Q: What does PET-OMat-S (machine-learned potential) give for Zr4Ti2BSb2 (Amm2, orthorhombic)?
A: The cell volume per atom is 19.5 Å³/atom.

Q: What does LDA give for the point defect Zn_Al in chalcopyrite LiAlTe2 (1 in 10) (remark: doubtful: it includes the strain energy of another functional's geometry)?
A: The substitution energy E_sub is 1.34 eV.

Q: What does r²SCAN give for the (010) surface of MnBiO4 (Cmmm) (13.5 Å film)?
A: The D(E) averaged from about 0.2 eV below to about 0.2 eV above EF is 0.159 states/eV per atom, the spin polarization P close to the Fermi level is 94.08 % and the maximum site-projected spin moment is 3.130 μB.

Task: estimate the r²SCAN result for the point defect C_Ge in MgLa2GeO6 (R-3, rhombohedral) (1 in 4) (remark: doubtful: two programs disagree under PBEsol).
Answer: substitution energy E_sub 4.62 eV

Task: estimate the r²SCAN result for HfAu5 intermetallic (Cmmm, orthorhombic).
Answer: calculated band gap Eg 0.00 eV

Q: What does r²SCAN give for a (0 1 0)-oriented surface of TaCo6Al5 intermetallic (Cmmm, orthorhombic) (18.3 Å film) (remark: doubtful)?
A: The E_surf is 2.08 J m-2.

Q: What does r2SCAN+D3(BJ) give for Cl substituting for Se in Sb2S2Se (R3m) (1 in 7)?
A: The substitution energy E_sub is -0.17 eV.

Q: What does N12 give for the (110) surface of HfPd2Ag (P4/mmm) (4.8 Å film)?
A: The D(E) averaged from about 0.2 eV below to about 0.2 eV above EF is 0.458 states/eV per atom.

Q: What does HSE12 give for a (1 0 0)-oriented surface of Ruddlesden-Popper Ba2SnO4 (I4/mmm, tetragonal) (8.3 Å film)?
A: The calculated lowest direct band-gap energy E_dir is 4.098 eV.

Q: What does GGA-PBEsol give for Sb substituting for Fe in Na6FeS4 (P63mc) (1 in 4)?
A: The D(E) averaged from about 0.4 eV below to about 0.4 eV above EF is 0.275 states/eV per atom, the spin polarization P close to the Fermi level is -83.99 %, the total spin moment per cell is 11.01 μB and the maximum site-projected spin moment is 2.997 μB.

Q: What does rVV10 give for a sheet of SnZnS2 (Cm) (3 layers)?
A: The hole conductivity effective mass (directional harmonic mean) is 4.085 m0.

Q: What does HSE06 give for a (10-10)-oriented surface of MgZr6Bi2 intermetallic (P-62m, hexagonal) (20.2 Å film) (remark: doubtful: it includes the strain energy of another functional's geometry)?
A: The E_surf is 1.48 J m-2.

Task: estimate the HSE06+D3 result for a two-dimensional structure of AsSBr (P2_1/m, monoclinic) (3 layers).
Answer: mean nearest-neighbour (NN) spacing 2.433 Å, vertical height h between the lowest and highest atoms 16.38 Å and mean interlayer spacing ⟨d⟩ 6.411 Å

Q: What does r2SCAN+SOC give for the point defect Mg_In in HfAuIn intermetallic (P-6m2, hexagonal) (1 in 12) (remark: doubtful: the cells may differ in a second way, such as a distortion that only some of them made, so their differences needn't come from the stated change)?
A: The D(E) averaged from about 0.4 eV below to about 0.4 eV above EF is 0.455 states/eV per atom.

Task: estimate the r²SCAN result for the neutral point defect V_Al in MnFe2Al intermetallic (F-43m, cubic) (32-atom cell).
Answer: avg. 1NN radial relaxation around the defect (+ outward, − inward) -0.360 Å and displacement d_max of the most displaced host atom 0.812 Å

Q: What does HSE06 give for the (101) surface of HfTaGe (P4/nmm) (10.2 Å film) (remark: doubtful: it includes the strain energy of another functional's geometry)?
A: The E_surf is 2.94 J m-2.

Q: What does LDA give for the point defect Ni_Zn in chalcopyrite ZnGeAs2 (I-42d, tetragonal) (6.25% Ni) (remark: doubtful)?
A: The total spin moment per cell is 0.154 μB and the maximum site-projected spin moment is 0.060 μB.

Q: What does r²SCAN give for WPtNi2 intermetallic (I-4m2, tetragonal)?
A: The unit cell dimension a is 3.653 Å and the lattice constant c is 7.704 Å.

Q: What does HSE06 give for the point defect Bi_V in VCo3 intermetallic (Pm-3m, cubic) (1 in 8)?
A: The D(E) averaged from about 0.4 eV below to about 0.4 eV above EF is 0.323 states/eV per atom.

Task: estimate the GGA-PBEsol result for the calcium silver germanide CaAgGe2 (Pnma, orthorhombic).
Answer: D(E) averaged from about 0.4 eV below to about 0.4 eV above EF 0.271 states/eV per atom, isotropic shear modulus μ (Hill approximation) 26.93 GPa, VRH Young's modulus 70.34 GPa, Poisson's ratio (Voigt–Reuss–Hill average) 0.306, polycrystalline longitudinal sound velocity 4.045 km s⁻¹ and transverse wave speed cT in a polycrystalline solid 2.139 km s⁻¹

Q: What does OFR2 give for Ba4Mg2AsO5 (P1, triclinic) (middle pair)?
A: The calculated largest spacing between adjacent energy levels near the Fermi level is 1.284 eV and the calculated HOMO-LUMO gap is 1.284 eV.

Q: What does HSE06 give for Cl substituting for Se in Y2CSe (P63/mmc) (1 in 8)?
A: The substitution energy E_sub is -0.10 eV.

Q: What does LDA give for the (100) surface of LaSeCl (Pnma) (11.3 Å film) (remark: doubtful: it includes the strain energy of another functional's geometry)?
A: The E_surf is 0.90 J m-2.

Task: estimate the r2SCAN+D4 result for a neutral S interstitial in KH3Cu2S2O10 (C2/m) (36-atom cell, from the pure elements) (remark: doubtful: it includes the strain energy of another functional's geometry).
Answer: formation energy E_f 2.94 eV

Q: What does r2SCAN+D3(BJ) give for a sheet of Pt2SSe3 (Cm) (1 layer)?
A: The mean nearest-neighbour (NN) spacing is 2.457 Å, the vertical height h between the lowest and highest atoms is 2.814 Å, the unit cell dimension a is 3.644 Å and the b-axis length is 12.62 Å.

Q: What does GGA-PBEsol give for a neutral Al-on-Sc antisite in Sc3AgAl3Ge2 (P31m) (27-atom cell, from the pure elements)?
A: The formation energy E_f is 2.12 eV.

Task: estimate the PBEsol+DMFT result for the (110) surface of MnCo4 (I4/m) (3.9 Å film).
Answer: calculated band gap Eg 0.00 eV

Q: What does LDA give for PtPdNi2Si3Ge (Pm) (remark: doubtful: it includes the strain energy of another functional's geometry)?
A: The mixing energy relative to PtPdNi2Ge4 and PtPdNi2Si4 in the Pm structure is 0.822 meV atom⁻¹.

Task: estimate the GGA-PBEsol result for a (10-10)-oriented surface of nickel silicide Ni5Si (P-62m, hexagonal) (3.7 Å film).
Answer: net magnetic moment μ 0.35 Bohr magnetons per atom

Q: What does MS-PBEl give for a two-dimensional structure of sodium zirconium chloride Na2ZrCl6 (R-3, rhombohedral) (3 layers)?
A: The valence band maximum below the vacuum level is 8.20 eV.

Task: estimate the GGA-PBEsol result for the (110) surface of MnCu2Ga (Fm-3m) (4.1 Å film).
Answer: net magnetic moment μ 1.05 Bohr magnetons per atom

Task: estimate the HSE06 result for YAu2Ga2 intermetallic (P4/nmm, tetragonal).
Answer: D(E) averaged from about 0.2 eV below to about 0.2 eV above EF 0.387 states/eV per atom